Calculated properties

Q³ α-cristobalite SiO₂(101) surface (4.9 SiOH nm⁻²), band of the torsion of OH bonded to Si (one mode per cell) at the reacting site before the step O-Hf(C5H5)(NMe2)2* → O-HfH(C5H5)(NMe2)* + MeN=CH2 (earlier: HfCp(NMe2)3 binds at O-H and loses NMe2 as HNMe2), 1.6 nm² surface cell
functional: r2SCAN+rVV10
remark: such values missed their lab check in r2SCAN+rVV10
band position (harmonic approximation): 1019 cm⁻¹
harmonic wavenumber with deuterium substituted for hydrogen: 728 cm⁻¹

ZnGaInO₄ in P2/m, No. 10, Si_Ga–V_Ga complex, Ga and Zn ordered in rows, charge -2, C1 symmetry, local vibrational mode: the highest of 4, mainly a stretch of O-Si
functional: RPBE at r2SCAN's lattice
remark: its lab check passed, but had no case like this
harmonic wavenumber ν̃: 953 cm⁻¹

germanium (100)-(2×1) surface with one OH group and one hydrogen atom per dimer and the groups lined up on one side of the row, band of the antisymmetric deformation of CH3 bonded to N (12 modes per cell) at the reacting site after the step O-H* + Hf(NMe2)4 → O-Hf(NMe2)3* + HNMe2, 1.3 nm² surface cell
functional: PBEsol
remark: the product may have lower forms
intensity-weighted ⟨ν̃_harm⟩: 1416 cm⁻¹

NH₂/NH-terminated β-Si₃N₄(0001) (6.0 NH₂ nm⁻², 6.0 NH nm⁻²), band of the antisymmetric N-H stretch of weakly hydrogen-bonded NH2 bonded to Si (2 modes per cell) at the reacting site after the step N-MoF5* + N2H4 → N-MoF4(NHNH2)* + HF (earlier: MoF6 binds at N-H and loses F as HF; one surface proton had also moved), 1.5 nm² surface cell
functional: rev-vdW-DF2
remark: such values missed their lab check in r2SCAN+rVV10; the product may have lower forms
intensity-weighted ⟨ν̃_harm⟩: 3495 cm⁻¹